Formula; Case; Theory; Remark; Barrier for the whole wall to move one step, with oxygen staying in its cation tetrahedron [mJ/m²]
180° domain wall on (010) in polar orthorhombic (Pca21) HfO2; -3% biaxial strain orthogonal to the polarization axis, tetragonal pattern maintained and polar layers in register; LDA on r2SCAN+rVV10 geometries; "not checked against measurements; may be far too low, as this method favours a form midway through the step"; 1.7